Q: What does unimolecular rate theory on r2SCAN-D4//PBE0-D3(BJ) give for gaseous Ir(hfac)(CO)2 (10 Pa in 100 Pa of N2, hfac: hexafluoroacetylacetonate) (remark: the same calculation in ωB97M-V missed its lab check on main-group rates)?
A: The upper bound on the total one-step unimolecular decomposition rate constant, as log10(k/s⁻¹), at 100 °C is -19.3, the upper bound on the total one-step unimolecular decomposition rate constant, as log10(k/s⁻¹), at 200 °C is -12.3, the upper bound on the total one-step unimolecular decomposition rate constant, as log10(k/s⁻¹), at 300 °C is -7.7, the upper bound on the total one-step unimolecular decomposition rate constant, as log10(k/s⁻¹), at 400 °C is -4.5 and the T(k_tot,upper = 0.01 s⁻¹) for one-step unimolecular decomposition is 495 °C.

Task: estimate the unimolecular rate theory on ωB97M(2)//PBE0-D3(BJ) result for gaseous CH2CHNCH2 (10 Pa in 100 Pa of N2) (remark: the same calculation in ωB97M-V missed its lab check on main-group rates; faster routes may be missing).
Answer: upper bound on the total one-step unimolecular decomposition rate constant, as log10(k/s⁻¹), at 100 °C -32.9, upper bound on the total one-step unimolecular decomposition rate constant, as log10(k/s⁻¹), at 200 °C -22.0, upper bound on the total one-step unimolecular decomposition rate constant, as log10(k/s⁻¹), at 300 °C -15.1, upper bound on the total one-step unimolecular decomposition rate constant, as log10(k/s⁻¹), at 400 °C -10.3 and T(k_tot,upper = 0.01 s⁻¹) for one-step unimolecular decomposition 725 °C

Q: What does unimolecular rate theory on ωB97M(2)//PBE0-D3(BJ) give for gaseous WF6 (10 Pa in 100 Pa of N2) (remark: the same calculation in ωB97M-V missed its lab check on main-group rates)?
A: The upper bound on the total one-step unimolecular decomposition rate constant, as log10(k/s⁻¹), at 100 °C is -49.3, the upper bound on the total one-step unimolecular decomposition rate constant, as log10(k/s⁻¹), at 200 °C is -34.9, the upper bound on the total one-step unimolecular decomposition rate constant, as log10(k/s⁻¹), at 300 °C is -25.5 and the upper bound on the total one-step unimolecular decomposition rate constant, as log10(k/s⁻¹), at 400 °C is -18.9.

Task: estimate the unimolecular rate theory on ωB97M(2)//PBE0-D3(BJ) result for gaseous PtCl2 (10 Pa in 100 Pa of N2) (remark: the same calculation in ωB97M-V missed its lab check on main-group rates; spin-orbit coupling is treated only roughly; the program warned about an electronic state).
Answer: upper bound on the total one-step unimolecular decomposition rate constant, as log10(k/s⁻¹), at 100 °C -35.7, upper bound on the total one-step unimolecular decomposition rate constant, as log10(k/s⁻¹), at 200 °C -25.9, upper bound on the total one-step unimolecular decomposition rate constant, as log10(k/s⁻¹), at 300 °C -19.6 and upper bound on the total one-step unimolecular decomposition rate constant, as log10(k/s⁻¹), at 400 °C -15.2

Task: estimate the unimolecular rate theory on ωB97M-V//PBE0-D3(BJ) result for gaseous IrCp(CO)2 (10 Pa in 100 Pa of N2) (remark: this method missed its lab check on main-group rates; the fastest channel needs a change of spin, so may be far slower; a ground state's spin is unsure).
Answer: upper bound on the total one-step unimolecular decomposition rate constant, as log10(k/s⁻¹), at 100 °C -19.3, upper bound on the total one-step unimolecular decomposition rate constant, as log10(k/s⁻¹), at 200 °C -11.3, upper bound on the total one-step unimolecular decomposition rate constant, as log10(k/s⁻¹), at 300 °C -6.1, upper bound on the total one-step unimolecular decomposition rate constant, as log10(k/s⁻¹), at 400 °C -2.4 and T(k_tot,upper = 0.01 s⁻¹) for one-step unimolecular decomposition 415 °C

Task: estimate the unimolecular rate theory on PBE0-D3(BJ) result for gaseous IrO3 (10 Pa in 100 Pa of N2) (remark: the same calculation in ωB97M-V missed its lab check on main-group rates).
Answer: upper bound on the total one-step unimolecular decomposition rate constant, as log10(k/s⁻¹), at 100 °C -44.2, upper bound on the total one-step unimolecular decomposition rate constant, as log10(k/s⁻¹), at 200 °C -32.2, upper bound on the total one-step unimolecular decomposition rate constant, as log10(k/s⁻¹), at 300 °C -24.5 and upper bound on the total one-step unimolecular decomposition rate constant, as log10(k/s⁻¹), at 400 °C -19.1

Q: What does unimolecular rate theory on ωB97M-V//PBE0-D3(BJ) give for gaseous Co(EtCp)2 (10 Pa in 100 Pa of N2) (remark: this method missed its lab check on main-group rates; a ground state's spin is unsure)?
A: The upper bound on the total one-step unimolecular decomposition rate constant, as log10(k/s⁻¹), at 100 °C is -22.7, the upper bound on the total one-step unimolecular decomposition rate constant, as log10(k/s⁻¹), at 200 °C is -14.2, the upper bound on the total one-step unimolecular decomposition rate constant, as log10(k/s⁻¹), at 300 °C is -8.6, the upper bound on the total one-step unimolecular decomposition rate constant, as log10(k/s⁻¹), at 400 °C is -4.6 and the T(k_tot,upper = 0.01 s⁻¹) for one-step unimolecular decomposition is 490 °C.

Task: estimate the unimolecular rate theory on r2SCAN-D4//PBE0-D3(BJ) result for gaseous CH3N(CH3)CH2CHCH2 (10 Pa in 100 Pa of N2) (remark: the same calculation in ωB97M-V missed its lab check on main-group rates; faster routes may be missing).
Answer: upper bound on the total one-step unimolecular decomposition rate constant, as log10(k/s⁻¹), at 100 °C -11.4, upper bound on the total one-step unimolecular decomposition rate constant, as log10(k/s⁻¹), at 200 °C -4.9, upper bound on the total one-step unimolecular decomposition rate constant, as log10(k/s⁻¹), at 300 °C -0.7, upper bound on the total one-step unimolecular decomposition rate constant, as log10(k/s⁻¹), at 400 °C 2.0 and T(k_tot,upper = 0.01 s⁻¹) for one-step unimolecular decomposition 265 °C

Task: estimate the unimolecular rate theory on r2SCAN-D4//PBE0-D3(BJ) result for gaseous AlClF2 (10 Pa in 100 Pa of N2) (remark: the same calculation in ωB97M-V missed its lab check on main-group rates).
Answer: upper bound on the total one-step unimolecular decomposition rate constant, as log10(k/s⁻¹), at 100 °C -52.5, upper bound on the total one-step unimolecular decomposition rate constant, as log10(k/s⁻¹), at 200 °C -38.7, upper bound on the total one-step unimolecular decomposition rate constant, as log10(k/s⁻¹), at 300 °C -29.8 and upper bound on the total one-step unimolecular decomposition rate constant, as log10(k/s⁻¹), at 400 °C -23.5

Q: What does unimolecular rate theory on r2SCAN-D4//PBE0-D3(BJ) give for gaseous Pt(PF3)4 (10 Pa in 100 Pa of N2) (remark: the same calculation in ωB97M-V missed its lab check on main-group rates)?
A: The upper bound on the total one-step unimolecular decomposition rate constant, as log10(k/s⁻¹), at 100 °C is 3.6, the upper bound on the total one-step unimolecular decomposition rate constant, as log10(k/s⁻¹), at 200 °C is 5.9, the upper bound on the total one-step unimolecular decomposition rate constant, as log10(k/s⁻¹), at 300 °C is 6.5 and the upper bound on the total one-step unimolecular decomposition rate constant, as log10(k/s⁻¹), at 400 °C is 6.7.

Task: estimate the unimolecular rate theory on ωB97M-V//PBE0-D3(BJ) result for gaseous SiI3OCH(CH2N(CH3)2)(CH3) (10 Pa in 100 Pa of N2) (remark: this method missed its lab check on main-group rates; faster routes may be missing).
Answer: upper bound on the total one-step unimolecular decomposition rate constant, as log10(k/s⁻¹), at 100 °C -16.9, upper bound on the total one-step unimolecular decomposition rate constant, as log10(k/s⁻¹), at 200 °C -10.1, upper bound on the total one-step unimolecular decomposition rate constant, as log10(k/s⁻¹), at 300 °C -5.5, upper bound on the total one-step unimolecular decomposition rate constant, as log10(k/s⁻¹), at 400 °C -2.2 and T(k_tot,upper = 0.01 s⁻¹) for one-step unimolecular decomposition 405 °C

Task: estimate the unimolecular rate theory on PBE0-D3(BJ) result for gaseous tmeda (10 Pa in 100 Pa of N2, tmeda: tetramethylethylenediamine) (remark: the same calculation in ωB97M-V missed its lab check on main-group rates).
Answer: upper bound on the total one-step unimolecular decomposition rate constant, as log10(k/s⁻¹), at 100 °C -18.4, upper bound on the total one-step unimolecular decomposition rate constant, as log10(k/s⁻¹), at 200 °C -10.0, upper bound on the total one-step unimolecular decomposition rate constant, as log10(k/s⁻¹), at 300 °C -4.6, upper bound on the total one-step unimolecular decomposition rate constant, as log10(k/s⁻¹), at 400 °C -0.7 and T(k_tot,upper = 0.01 s⁻¹) for one-step unimolecular decomposition 365 °C

Task: estimate the unimolecular rate theory on r2SCAN-D4//PBE0-D3(BJ) result for gaseous SiCl4 (10 Pa in 100 Pa of N2) (remark: the same calculation in ωB97M-V missed its lab check on main-group rates).
Answer: upper bound on the total one-step unimolecular decomposition rate constant, as log10(k/s⁻¹), at 100 °C -44.3, upper bound on the total one-step unimolecular decomposition rate constant, as log10(k/s⁻¹), at 200 °C -31.6, upper bound on the total one-step unimolecular decomposition rate constant, as log10(k/s⁻¹), at 300 °C -23.5 and upper bound on the total one-step unimolecular decomposition rate constant, as log10(k/s⁻¹), at 400 °C -17.9

Q: What does unimolecular rate theory on ωB97M-V//PBE0-D3(BJ) give for gaseous SiI3CH2CHCH2 (10 Pa in 100 Pa of N2) (remark: this method missed its lab check on main-group rates; faster routes may be missing)?
A: The upper bound on the total one-step unimolecular decomposition rate constant, as log10(k/s⁻¹), at 100 °C is -21.9, the upper bound on the total one-step unimolecular decomposition rate constant, as log10(k/s⁻¹), at 200 °C is -13.2, the upper bound on the total one-step unimolecular decomposition rate constant, as log10(k/s⁻¹), at 300 °C is -7.5, the upper bound on the total one-step unimolecular decomposition rate constant, as log10(k/s⁻¹), at 400 °C is -3.6 and the T(k_tot,upper = 0.01 s⁻¹) for one-step unimolecular decomposition is 450 °C.

Task: estimate the unimolecular rate theory on ωB97M-V//PBE0-D3(BJ) result for gaseous CH3C(CH2)NCH2 (10 Pa in 100 Pa of N2) (remark: this method missed its lab check on main-group rates; faster routes may be missing).
Answer: upper bound on the total one-step unimolecular decomposition rate constant, as log10(k/s⁻¹), at 100 °C -30.4, upper bound on the total one-step unimolecular decomposition rate constant, as log10(k/s⁻¹), at 200 °C -19.8, upper bound on the total one-step unimolecular decomposition rate constant, as log10(k/s⁻¹), at 300 °C -13.0, upper bound on the total one-step unimolecular decomposition rate constant, as log10(k/s⁻¹), at 400 °C -8.2 and T(k_tot,upper = 0.01 s⁻¹) for one-step unimolecular decomposition 600 °C

Q: What does unimolecular rate theory on ωB97M-V//PBE0-D3(BJ) give for gaseous NiI2 (10 Pa in 100 Pa of N2) (remark: this method missed its lab check on main-group rates; spin-orbit coupling is treated only roughly)?
A: The upper bound on the total one-step unimolecular decomposition rate constant, as log10(k/s⁻¹), at 100 °C is -18.3, the upper bound on the total one-step unimolecular decomposition rate constant, as log10(k/s⁻¹), at 200 °C is -12.3, the upper bound on the total one-step unimolecular decomposition rate constant, as log10(k/s⁻¹), at 300 °C is -8.5, the upper bound on the total one-step unimolecular decomposition rate constant, as log10(k/s⁻¹), at 400 °C is -5.8 and the T(k_tot,upper = 0.01 s⁻¹) for one-step unimolecular decomposition is 630 °C.